DFT results

LaFe₄Al₈ (I4/mmm), (001)-plane biaxial strain: -1.5% by r²SCAN+rVV10 (remark: doubtful) => strain energy 6.174 meV per atom, average in-plane stress (tensile positive) -4.311 GPa
Ta3NbRu4 (I4/mmm), +0.8% uniaxial strain along [110] by PET-MAD-S 1.6 (machine-learned potential) => strain energy 0.526 meV per atom, uniaxial tensile stress (negative in compression) 1.292 GPa
V₅Se₄ (I4/m), biaxially strained by +2.25% in the (001) plane, cell otherwise fixed by PET-MAD-S 1.6 (machine-learned potential) => strain energy 12.37 meV per atom, average in-plane stress (tensile positive) 5.239 GPa
rock-salt CaO (Fm-3m), +2.4% uniaxial strain along [110], other dimensions held by TM => strain energy 4.928 meV per atom, uniaxial tensile stress (negative in compression) 5.156 GPa
Sc₃CoAg₂ (P4/mmm), (001)-plane biaxial strain: +1.5% by PET-OMat-S (machine-learned potential) => strain energy 2.123 meV per atom, average in-plane stress (tensile positive) 1.253 GPa
Ba₃Sc₄O₉ (R3̄), (0001)-plane biaxial strain: -1% by rigid-ion Morse (force field) => strain energy 2.746 meV per atom, average in-plane stress (tensile positive) -3.064 GPa
Pb₂Sn₂S₃Te (Pmm2), ε = -3.6% along [100], all other strain components zero by BEEF-vdW => strain energy 9.273 meV per atom, uniaxial tensile stress (negative in compression) -2.809 GPa
KNaSrCaI6 (R3), +2% uniaxial strain along [11-20] by PBEsol => strain energy 0.611 meV per atom, uniaxial tensile stress (negative in compression) 0.246 GPa
Sr₃Sb₂P (P6̄2m), under +2.4% shear between [11̄00] and [112̄0] by GAM => strain energy 1.129 meV per atom, shear stress τ 0.418 GPa
Ga₃In₃P₂Sb₄ (Cm), (001)-plane biaxial strain: -1.5% by r2SCAN => strain energy 4.901 meV per atom, average in-plane stress (tensile positive) -1.823 GPa
Mg₂AsP₇ (P1), -3% axial strain in the [001] direction by PBEsol => strain energy 6.000 meV per atom, uniaxial tensile stress (negative in compression) -3.184 GPa
Ba2CoAuN (P4/mmm), -1% biaxial strain in the (001) plane by r2SCAN (remark: doubtful) => strain energy 2.303 meV per atom
RbInI₄O₁₂ (C2), (001)-plane biaxial strain: +1% by PBEsol => strain energy 0.256 meV per atom, average in-plane stress (tensile positive) 0.489 GPa
pyrite-type PbO₂, +3% axial strain in the [001] direction by PBEsol => strain energy 4.670 meV per atom, uniaxial tensile stress (negative in compression) 3.970 GPa
TaNb2Co2Al7 (Cm), +1.5% uniaxial strain along [010] by PET-OMat-S (machine-learned potential) => strain energy 2.505 meV per atom, uniaxial tensile stress (negative in compression) 3.492 GPa
Sc₄RhCu₂In (R3̄m), under +1.5% shear between [0001] and [11̄00] by PET-OMat-S (machine-learned potential) => strain energy 0.468 meV per atom, shear stress τ 0.527 GPa
Pd₆AuCu (P4/mmm), -1.2% axial strain in the [001] direction by r2SCAN => strain energy 0.638 meV per atom, uniaxial tensile stress (negative in compression) -0.986 GPa
Nb₅Ni (Cmmm), +1% axial strain in the [001] direction by MACE-MPA-0 (machine-learned potential) => strain energy 0.782 meV per atom, uniaxial tensile stress (negative in compression) 1.463 GPa
W₂MoS₂Se₂Te₂ (P3m1), (0001)-plane biaxial strain: +1.5% by r²SCAN+D3(BJ) => strain energy 6.484 meV per atom, average in-plane stress (tensile positive) 3.208 GPa
PtS (P42/mmc), +0.75% biaxial strain in the (001) plane by PET-OMAD-S (machine-learned potential) => strain energy 0.850 meV per atom, average in-plane stress (tensile positive) 0.974 GPa
Cd₅SeTe₄ (I4̄), under +4.5% shear between [110] and [001] by bond-order (force field) => strain energy 4.373 meV per atom, shear stress τ 0.958 GPa
NiAs-type AlAs (P6₃/mmc), +2% axial strain in the [0001] direction by TPSS (remark: doubtful) => strain energy 2.219 meV per atom
SnGeSeTe (R3m), (101̄0)-plane biaxial strain: -1% by r2SCAN => strain energy 1.116 meV per atom, average in-plane stress (tensile positive) -0.573 GPa
Ti₈Ge (I4/mmm), ε = +2% along [110], all other strain components zero by MACE-MPA-0 (machine-learned potential) (remark: doubtful: it relaxed to a cell whose proportions differ from the given one's by over 8%) => strain energy 3.003 meV per atom, uniaxial tensile stress (negative in compression) 2.867 GPa
C5FeO5 (C2/c), -1.2% biaxial strain in the (100) plane by r²SCAN+D3(BJ) => strain energy 0.273 meV per atom, average in-plane stress (tensile positive) -0.254 GPa
VCrMnGe (F-43m), -3.6% uniaxial strain along [110] by PET-OMat-S (machine-learned potential) => strain energy 12.77 meV per atom, uniaxial tensile stress (negative in compression) -8.745 GPa
AuSnSb (P213), +2% biaxial strain in the (001) plane by PET-MAD-S 1.6 (machine-learned potential) => strain energy 6.736 meV per atom, average in-plane stress (tensile positive) 2.071 GPa
HfTiCr₄ (Pmma), -3% axial strain in the [100] direction by PET-OMat-S (machine-learned potential) => strain energy 7.236 meV per atom, uniaxial tensile stress (negative in compression) -5.588 GPa
413 MAX phase Ti₄AlN₃, biaxially strained by +3% in the (101̄0) plane, cell otherwise fixed by optPBE-vdW => strain energy 27.45 meV per atom, average in-plane stress (tensile positive) 12.09 GPa
β1-Cu3Al (Fm-3m), +1% uniaxial strain along [111], other dimensions held by CHGNet 0.3.0 (machine-learned potential) => strain energy 0.782 meV per atom, uniaxial tensile stress (negative in compression) 1.994 GPa
baddeleyite TiO₂, +3% axial strain in the [010] direction by PET-OMat-S (machine-learned potential) => strain energy 6.561 meV per atom, uniaxial tensile stress (negative in compression) 7.067 GPa
CaMgGe (P6̄2m), +2.4% axial strain in the [0001] direction by r2SCAN => strain energy 3.758 meV per atom, uniaxial tensile stress (negative in compression) 2.126 GPa